First-principles data

HSE06 gives a substitutional Sn impurity at the As site in indium aluminum arsenide InAl3As4 in P-43m, no. 215 (chemically ordered alloy) a distance between Sn and its nearest neighbor Al in the +1 charge state of 2.62 Å, a displacement of Sn from the lattice site in charge state +1 of 0.25 Å, a distance between Sn and its nearest neighbor Al in the 0 charge state of 2.60 Å, a displacement of Sn from the lattice site in charge state 0 of 0.10 Å, a distance between Sn and its nearest neighbor Al in the -1 charge state of 2.57 Å and a displacement of Sn from the lattice site in charge state -1 of 0.05 Å.

DD-RSH-CAM gives a substitutional Sn impurity at the Sb site in Al4Sb3As in P-43m, no. 215 (chemically ordered alloy) a distance between Sn and its nearest neighbor Al in the +1 charge state of 2.66 Å, a displacement of Sn from the lattice site in charge state +1 of 0.11 Å, a distance between Sn and its nearest neighbor Al in the 0 charge state of 2.65 Å and a displacement of Sn from the lattice site in charge state 0 of 0.04 Å.